Computed values

CdCu2SiS4 (Pmn21) by B3LYP → theoretical largest Eg near the Fermi energy 2.700 eV, theoretical electronic gap between occupied and empty levels 2.700 eV [measured: band gap = 2.45 eV (wurtz-stannite, 300 K, indirect)]
Ag7Cu (P4/mmm), (110) surface, 6.1 Å film by DFT-PBEsol → work function 4.39 eV
AuCs4Br3 (Cmmm), Te_{Br} (site 1 of 2), 1 in every 12 substituted by LC-ωPBE → total magnetic moment per cell 1 Bohr magnetons
SnMo2Se6 (Cm), Sn_{Mo}^{0} (site 2 of 2), 27 atoms per supercell by BEEF-vdW (remark: doubtful: the cells may differ in a second way, such as a distortion that only some of them made, so their differences needn't come from the stated change) → electronic DOS in a window of about ±0.4 eV centered on the Fermi energy 0.303 states/eV per atom
SnGe7 (Imm2), Va_{Ge}^{0} (site 5 of 7), supercell size: 32 atoms, chemical potential limit: Ge-rich by DFT-PBEsol → energy of formation 1.63 eV
YCu7O12 (Im-3), neutral O vacancy, 40-atom cell, from the pure elements by MACE-MPA-0 (machine-learned potential) → energy of formation 0.92 eV
La2AlSi2 (P4/mbm), neutral La-on-Al antisite, 30-atom cell by BEEF-vdW → electronic DOS in a window of about ±0.4 eV centered on the Fermi energy 0.523 states/eV per atom
Sr2GeO4 (strontium orthogermanate) (P21/c) by HSEsol → theoretical largest Eg near the Fermi energy 5.356 eV, theoretical electronic gap between occupied and empty levels 5.356 eV